Calculated properties

γ-TiCu (P4/nmm), (001) surface, ending in Cu over Ti by r2SCAN => work function 4.50 eV
TbRhIn5 (100) (#123), outermost layer TbRhIn2, subsurface 3 In by r2SCAN => work function 4.07 eV
BaIn2O4 (#14), neutral missing O atom (v(O)), 4e site (0.28, 0.2, 0.82), under O-rich conditions by r2SCAN => energy of formation with atoms fixed at their unrelaxed positions 4.32 eV, ΔM_net 0.0 μB
WOF4 (tungsten oxide tetrafluoride) (#79), Nb-for-W substitution (Nb(W)) by r²SCAN+rVV10 with HSE06 band edges (remark: further charges may be stable) => number of unpaired electrons (q = 0) 1, number of unpaired electrons (q = -1) 0.00
La3CuO2S3 (#62), N-for-S substitution (N(S)), crystallographic site 4c, frac. coords. [0.09, 0.25, 0.43] by r²SCAN with HSE06 band edges => number of unpaired electrons (q = 0) 1, number of unpaired electrons (q = -1) 0.00
PbZr3O7 (101) (#11), outermost layer O, subsurface PbZr, from the bulk band edges by HSE06 => EA 1.94 eV
ZnSiAsP (110) (#24), outermost layer ZnSiAs2, subsurface ZnSiP2 and, on the other side, outermost layer ZnSiP2, subsurface ZnSiAs2 by r2SCAN => average surface energy 0.86 J m⁻², offset of the empty surface band minimum below the bulk CBM 0.59 eV, mean direction-averaged surface stress (tensile positive) 0.8 N/m
pyrite-type CdS2 (#205), Se-for-S substitution (Se(S)), in the growth limit that most favours this defect by r²SCAN with HSE06 band edges (remark: further charges may be stable) => defect formation enthalpy with the Fermi energy at midgap 0.14 eV
zinc-blende gallium(III) arsenide (#216), Zn–Si defect pair (Zn(Ga)–Si(Ga)) by r2SCAN => binding energy of the complex for (Si(Ga)-Zn(Ga))⁰ formed from Si(Ga)⁺¹ + Zn(Ga)⁻¹ (isolated defects minus complex) 0.30 eV
FeSi-type ruthenium monosilicide (100) (#198), outermost layer Ru, subsurface Si, from the bulk band edges by r2SCAN => EA 4.41 eV
HfZr2FeCu2Al3 (Amm2), (011) surface, ending in Al over ZrFeAl, Al, Cu and Hf by r2SCAN => work function 4.28 eV
BaSr2Pd (#63) by r²SCAN+rVV10 => vertical distance between the top and bottom atoms of a layer 4.60 Å, bulk interlayer spacing 7.16 Å, minimum interatomic separation between neighbouring layers 4.43 Å
perovskite barium zirconium trisulfide, Pr-for-Ba substitution (Pr(Ba)) by HSE06 (remark: 4f levels left out) => ε(+1/0) − Ev 1.81 eV, Ec − ε(+1/0) 0.00 eV
Cd2SnSiP4 (#82), antisite Sn on the Cd sublattice (Sn(Cd)), site at 0 0 0, multiplicity 2, Wyckoff letter a by r²SCAN with HSE06 band edges => number of unpaired electrons (q = +2) 0.00, number of unpaired electrons (q = +1) 1, number of unpaired electrons (q = 0) 0.00
β1-Cu3Al, isolated W impurity by r2SCAN (remark: it replaces Cu; with a chemical potential of -0.06 eV for the replaced atom) => enthalpy of solution from the pure element 1.69 eV
BaYAgSe3 (#63), antisite Ba on the Y sublattice (Ba(Y)) by r²SCAN+rVV10 with HSE06 band edges => ε(0/-1) − Ev 0.03 eV, Ec − ε(0/-1) 2.04 eV